Simulation summary

MACE-MPA-0 (machine-learned potential) predicts that PdCo$_2$Fe$_2$ (space group R3m) has a mean atomic volume of 13 Å^3/atom.